First-principles data

Task: estimate the HSE06 result for a fluorine–scandium defect pair (F_O–Sc_Zr) in monoclinic zirconia (space group P21/c, No. 14) (charge +1, spin 1/2, on the O site with 3 Zr at a mean 2.09 Å, about C1 symmetry, nucleus: Zr with 7 O at 2.05 to 2.24 Å, 2.19 Å from the atom with the most spin) (remark: the isotropic part is numerically unsure by about 3 MHz; the isotropic part lacks core polarization).
Answer: zirconium-91 principal hyperfine coupling (smallest in magnitude) 9.57 MHz, intermediate-magnitude principal value of the ⁹¹Zr hyperfine tensor 10.1 MHz and zirconium-91 principal hyperfine coupling (largest in magnitude) 11.7 MHz